Simulation summary

Within LDA, Al₄GeO₈ [#12] is found to have an average electron effective mass of 0.42 m₀.
AgCuBr₂ [#156] was studied in GGA-PBE, where its average electron effective mass equals 0.14 m₀.
Ge2SeTe [R-3m] was studied in GGA-PBE (remark: doubtful: the gap is so narrow that the bands may be inverted), where its average electron effective mass equals 0.11 m₀.
ordered W₀.₂₅Mo₀.₇₅Te₂ [#44] was studied in GGA-PBE (remark: doubtful), where its average electron effective mass equals 0.48 m₀.
Within r²SCAN, GaB₄N₅ [#160] (+2% biaxial strain in the (10-10) plane, other dimensions held) (remark: doubtful) is found to have an average electron effective mass of 0.50 m₀.
Within GGA-PBEsol, Ba2SrTi3O9 [P4mm] (+2.4% biaxial strain in the (001) plane) is found to have an average electron effective mass of 0.59 m₀.
Within GGA-PBEsol, Sn3PtS7Se [R3m] (-0.5% uniaxial strain along [0001]) (remark: doubtful) is found to have an average electron effective mass of 0.55 m₀.
ordered MoS₀.₂₅Se₁.₇₅ [#8] was studied in GFN1-xTB (tight binding) (remark: doubtful: it relaxed to a cell whose proportions differ from the given one's by over 8%), where its average electron effective mass equals 1.04 m₀.
Within GGA-PBEsol, LaLuAl₂O₆ [#164] is found to have an average electron effective mass of 0.38 m₀.
Within GFN1-xTB (tight binding), 19H-SiC [P3m1] (+4.5% uniaxial strain along [0001]) is found to have an average electron effective mass of 0.62 m₀. When unstrained SiC (α, wurtzite, P63mc) is measured, the electron mass is 0.6 m_e.
Within GGA-PBEsol, ordered SrHf₀.₅Zr₀.₅O₃ [#127] is found to have an average electron effective mass of 0.67 m₀.
Within GGA-PBE, Cu₂BiSbS₄ [#11] (-2.4% uniaxial strain along [010]) is found to have an average electron effective mass of 0.48 m₀.
Within GGA-PBE, rhombohedral LaGaO3 [R-3c] (+1.5% uniaxial strain along [0001]) is found to have an average electron effective mass of 0.46 m₀.
ordered PbZr₀.₅Ti₀.₅O₃ [#38] (+2% uniaxial strain along [100], other dimensions held) was studied in GGA-PBEsol (remark: doubtful), where its average electron effective mass equals 0.31 m₀.
Within GGA-PBEsol, Cd₂MgSe₃ [#156] (+4.5% uniaxial strain along [1-100], other dimensions held) is found to have an average electron effective mass of 0.09 m₀.
Ba₂SrSn₃O₉ [#123] (on the lattice of Ba2SrTi3O9) was studied in r²SCAN, where its average electron effective mass equals 0.26 m₀.
Se [#152] (+3% biaxial strain in the (0001) plane) was studied in LDA, where its average electron effective mass equals 0.13 m₀.
MgAl₂HfO₆ [#155] was studied in GGA-PBEsol, where its average electron effective mass equals 0.48 m₀.
YSc₄InN₆ [#5] was studied in GGA-PBEsol, where its average electron effective mass equals 0.33 m₀.
MgCoO2 [P3m1] was studied in r²SCAN (remark: not the ground state; doubtful), where its average electron effective mass equals 0.31 m₀.
Cs2Ga2SO3 [R-3m] was studied in GGA-PBE, where its average electron effective mass equals 0.23 m₀.
Ca4SnPbO8 [P2/m] was studied in GGA-PBE, where its average electron effective mass equals 0.43 m₀.
AlGaO3 [R32] was studied in GGA-PBE, where its average electron effective mass equals 0.30 m₀.
Within GGA-PBE, ordered Sc₀.₂Ga₀.₄Al₀.₄N [#12] is found to have an average electron effective mass of 0.68 m₀.